When a Si vacancy near the interface of pseudomorphic Si0.75Ge0.25 on Si(001) (0.7 Å on the Si side of interface 1, site bonded to 4 Si atoms) is calculated with hybrid DFT (HSE06) (remark: one site in one model; one charge is only metastable; a nearby site is lower; a lower state of another sort isn't counted; this method missed its lab check), the position of the vertical +1 → 0 level above the top of the valence band of Si0.75Ge0.25 is 0.08 eV, the Franck-Condon relaxation energy in charge state 0 after the vertical transition from +1 is 0.17 eV and the 1D configuration coordinate offset ΔQ, charge states +1/0 is 5.7 amu^½ Å.